First-principles data

With r2SCAN, we obtain for Sc2Zr3C2O4 (space group P-3m1) a calculated band gap of 0.00 eV.
With HSE06 with spin-orbit coupling, we obtain for Cu2HgTeI2 (space group Cmc21) a calculated band gap of 1.74 eV.
Calculations on Sr7CuIr16O48 (space group C2) with HSE06 yield a calculated band gap of 0.69 eV.
With HSE06, we obtain for Ca10(O2)(PO4)6 (space group P-3) a calculated band gap of 5.09 eV.
With HSE06, we obtain for Cu2BeGeS4 (space group I-42m) a calculated band gap of 1.55 eV.
With r2SCAN, we obtain for GdSn2V8SbO28 (space group P-1) a calculated band gap of 2.82 eV.
Calculations on AgBiCu23As7S32 (space group P-42m) with r2SCANh yield a calculated band gap of 0.29 eV.
Calculations on Ag2Pt3TiSe6 (space group P-3m1) with HSE06 (remark: without spin-orbit coupling) yield a calculated band gap of 0.09 eV.
Calculations on CsIn4As3Se2 (space group P4_2/mmc) with G0W0 with spin-orbit coupling yield a calculated band gap of 1.03 eV.
Calculations on TiGeF6 (space group P2_13) with HSE06 yield a calculated band gap of 4.87 eV.
With r2SCAN, we obtain for ScRe3N6 (space group P6_322) a calculated band gap of 0.23 eV.
With r2SCAN, we obtain for NdCo2Si2 (space group I4/mmm) (remark: 4f levels left out) a calculated band gap of 0.00 eV.
With r2SCAN+rVV10, we obtain for Ba2InN (space group Cmcm) a calculated band gap of 0.00 eV.
With HSE06, we obtain for Al23SnB8N32 (space group P1) a calculated band gap of 1.90 eV.
Calculations on LiGeSeS (space group P-1) with HSE06 yield a calculated band gap of 2.44 eV.
With HSE06, we obtain for Sr8Bi3SbTe2 (space group P1) a calculated band gap of 1.61 eV.
Calculations on Sc3Mn18Sn19 (space group C2/m) with r2SCAN yield a calculated band gap of 0.00 eV.
With r2SCAN+rVV10, we obtain for Mg4Sn11Te16 (space group P4/mmm) a calculated band gap of 0.00 eV.
Calculations on LaAlO3 (lanthanum aluminate) (space group I4/mcm) with HSE06 yield a calculated band gap of 4.94 eV. Measurements on LaAlO3 (perovskite, R-3c) find a band gap of 5.6 eV.
With HSE06, we obtain for TlScO2 (space group R-3m) a calculated band gap of 1.44 eV.
With r2SCAN+U, we obtain for GdGaTiO5 (space group Pbam) a calculated band gap of 3.94 eV.
Calculations on ZnAl2GeN4 (space group Pmn2_1) with HSE06 yield a calculated band gap of 4.44 eV.
With r2SCAN+rVV10, we obtain for Zr4NbMo12SbO48 (space group P3) a calculated band gap of 1.83 eV.
Calculations on Dy3CdO2(BH4)2Br4F (space group P3) with HSE06 (remark: 4f levels left out) yield a calculated band gap of 4.61 eV.